SnO2 (Pnma): theory against experiment

### Bulk modulus
| source | value | notes |
|---|---|---|
| expt. | 417 GPa | PbCl2 type |
| DFT-r2SCAN | 78 GPa | calculated |